AlCrO3 (#148), transition: Néel by r2SCAN linear response, Monte Carlo → Néel point calculated by the linear-response method 207 K